{"formula": "LaNiRhSnP", "sg": "P4/nmm", "xc": "DFT-r2SCAN", "electrons per atom (filled shells, La 5d)": 2.3, "band centre from the Fermi level (filled shells, La 5d) [eV]": -2.87, "electrons per atom (filled shells, La 4f)": 0.2, "band centre from the Fermi level (filled shells, La 4f) [eV]": -2.10, "electrons per atom (filled shells, Ni 3d)": 8.9, "band centre from the Fermi level (filled shells, Ni 3d) [eV]": -2.04}
{"formula": "MnRh6Zn5", "sg": "Cmmm", "xc": "DFT-r2SCAN", "largest spin moment within a sphere [μB]": 3.62}
{"formula": "Tl₂AgNbS₄", "sg": "No. 70", "xc": "r2SCAN+rVV10 shifted to the HSE06 gap", "calculated onset above band gap [eV]": 0.41, "onset of direct absorption at 10 per μm [eV]": 3.16, "direct absorption at 589 nm [per μm]": 0.00, "efficiency of an ideal solar cell 0.5 μm thick by direct absorption [%]": 5.7}
{"formula": "NH4TlCl4", "sg": "I41/a", "xc": "r2SCAN+rVV10", "bulk modulus [GPa]": 17}
{"formula": "In4Bi3", "sg": "R-3", "xc": "r2SCAN+rVV10", "absorption of a small sphere in water (400 to 700 nm) [μm²/μm³]": 8.9, "absorption of a small sphere in water (700 to 1350 nm) [μm²/μm³]": 2.5}
{"formula": "LaPtAlSi₂", "sg": "No. 107", "xc": "DFT-r2SCAN", "nearest neighbours (Pt–Si) [Å]": 2.44, "nearest neighbours (Pt–Al) [Å]": 2.48, "nearest neighbours (La–Al) [Å]": 3.25}
{"formula": "Zr₂CSe", "sg": "No. 160", "xc": "DFT-r2SCAN", "resistivity times mean free path along worst axis [×10⁻¹⁶ Ω m²]": 101}
{"formula": "Pd2CuZn3Ga3", "sg": "P-62m", "xc": "DFT-r2SCAN", "interband ε2 (0.5 eV)": 114, "interband ε2 (0.75 eV)": 62, "interband ε2 (1 eV)": 35, "interband ε2 (1.25 eV)": 32, "interband ε2 (1.5 eV)": 35, "interband ε2 (2 eV)": 25}
{"formula": "V₂B", "sg": "No. 70", "xc": "DFT-r2SCAN", "mean Bader charge (V) [e]": 0.71, "mean Bader charge (B) [e]": -1.43}
{"formula": "BaAu₁₀In₂", "sg": "No. 69", "xc": "DFT-r2SCAN", "mean interband ε2 from 800 to 2500 nm": 56}
{"formula": "C₁₆H₂₀MnN₈O₆", "sg": "No. 2", "xc": "r2SCAN+rVV10", "gap slope with pressure [meV/GPa]": 59.7, "calculated gap slope with log volume [eV]": -0.97, "calculated least direct gap slope with log volume [eV]": -0.84, "log moment slope with log volume": -0.03, "hydrostatic bulk modulus [GPa]": 16.2}
{"formula": "YCuAu₄Zn₂", "sg": "No. 166", "xc": "DFT-r2SCAN", "mean Bader charge (Y) [e]": 1.87, "mean Bader charge (Cu) [e]": 0.33, "mean Bader charge (Au) [e]": -0.81, "mean Bader charge (Zn) [e]": 0.52}
{"formula": "Rb₃IrF₇", "sg": "No. 8", "xc": "DFT-r2SCAN", "nearest neighbours (Ir–F) [Å]": 1.93, "nearest neighbours (Rb–F) [Å]": 2.72}
{"formula": "Sr₂Au₃Zn₅", "sg": "No. 115", "xc": "DFT-r2SCAN", "states at the Fermi level per eV per atom of its element (Sr 4d)": 0.62, "states at the Fermi level per eV per atom of its element (Au 5d)": 0.053, "states at the Fermi level per eV per atom of its element (Zn 3d)": 0.006}
{"formula": "K₂LiGaAs₂", "sg": "No. 64", "xc": "DFT-r2SCAN", "bulk over shear modulus": 1.43, "longitudinal sound speed [km/s]": 4.00, "transverse sound speed [km/s]": 2.40, "mean sound speed [km/s]": 2.66, "Debye temperature [K]": 272, "minimum lattice thermal conductivity [W/(m K)]": 0.58}
{"formula": "Sc₂Ru₂Ga", "sg": "No. 127", "xc": "DFT-r2SCAN", "interband ε2 (0.5 eV)": 27, "interband ε2 (0.75 eV)": 27, "interband ε2 (1 eV)": 31, "interband ε2 (1.25 eV)": 34, "interband ε2 (1.5 eV)": 32, "interband ε2 (2 eV)": 26}